DFT results

Sr3CaS4 (P4/mmm); r2SCAN+D3(BJ)-ATM; cell volume per atom 26.2 Å3/atom
Zn4Ni4Co4Ti3Zr (I222, No. 23); r²SCAN; cell volume per atom 12.5 Å3/atom
Fe6Ga4Si3Ge5 (Amm2); PBEsol; cell volume per atom 13.0 Å3/atom
PdNi3Pt4Ge4 (I-42m, No. 121); r²SCAN; cell volume per atom 14.1 Å3/atom